Calculated properties

| Compound | Symmetry | Method | Result |
|---|---|---|---|
| Zn2PCl | Pna2_1, No. 33 | HSE | theoretical least direct gap 3.02 eV; density 3.58 g/cm³; energy above competing phases 23 meV/atom |
| NaBa2AlO4 | Cmc2_1, No. 36 | HSE | theoretical least direct gap 4.51 eV; theoretical band gap with spin-orbit coupling 4.41 eV |
| BiB3O6 | C2, No. 5 | HSE | theoretical least direct gap 5.84 eV |
| CsLaTa2O7 | Pmc2_1, No. 26 | HSE | theoretical least direct gap 4.18 eV; theoretical band gap with spin-orbit coupling 4.18 eV |
| TiNb(PO4)3 | R3c | HSE | theoretical least direct gap 4.67 eV; theoretical band gap with spin-orbit coupling 4.62 eV; density 3.00 g/cm³; energy above competing phases -14 meV/atom |
| CsScTe2 | R-3m, No. 166 | HSE | theoretical least direct gap 2.15 eV |
| Y3Ga3Al2O12 | Ia-3d, No. 230 | HSE | theoretical least direct gap 5.74 eV; theoretical band gap with spin-orbit coupling 5.72 eV |
| Y2Si2O7 | Pnma | HSE | theoretical least direct gap 7.02 eV |
| Pb2WMoO8 | I-4 | r²SCAN+rVV10 | theoretical least direct gap 3.21 eV |
| Al2SnS4 | P4_32_12, No. 96 | HSE | theoretical least direct gap 2.79 eV |
| ordered Hg0.5Cd1.5Ta2O7 | R-3m, No. 166 | HSE | theoretical least direct gap 3.73 eV; density 8.74 g/cm³; energy above competing phases -2 meV/atom |
| SrAs | Immm, No. 71 | HSE | theoretical least direct gap 1.20 eV; theoretical band gap with spin-orbit coupling 0.40 eV |
| Be4ThN4 | I4_1/amd, No. 141 | HSE | theoretical least direct gap 2.74 eV; theoretical band gap with spin-orbit coupling 2.64 eV |
| HfRe2N6 | C2/m, No. 12 | HSE | theoretical least direct gap 1.80 eV; theoretical band gap with spin-orbit coupling 1.27 eV |
| Ir3S8 | R-3 | HSE | theoretical least direct gap 0.89 eV |
| Bi2RhIrSe2 | P2_1, No. 4 | HSE | theoretical least direct gap 1.26 eV |
| Al17P18H3 | Cm, No. 8 | HSE | theoretical least direct gap 2.27 eV |
| Be2CdGe5As2Te2 | P-4m2, No. 115 | HSE | theoretical least direct gap 0.86 eV |
| HgMnTeO6 | P-31c, No. 163 | HSE | theoretical least direct gap 3.13 eV |
| Ba2AlSbS2 | Pnma | HSE | theoretical least direct gap 1.74 eV; theoretical band gap with spin-orbit coupling 1.66 eV; density 4.39 g/cm³; energy above competing phases 5 meV/atom |
| Pb6Y2HfSn2Te13 | P-1, No. 2 | r²SCAN+rVV10 | theoretical least direct gap 1.23 eV |
| Sr3Al2Si3O12 | Ia-3d, No. 230 | HSE | theoretical least direct gap 6.40 eV |
| PbMg2O4 | P4122 | HSE | theoretical least direct gap 3.05 eV; theoretical band gap with spin-orbit coupling 3.05 eV; density 6.24 g/cm³; energy above competing phases 24 meV/atom |
| Sr3Al3Ge2SbO14 | P321, No. 150 | HSE | theoretical least direct gap 5.55 eV; theoretical band gap with spin-orbit coupling 5.46 eV |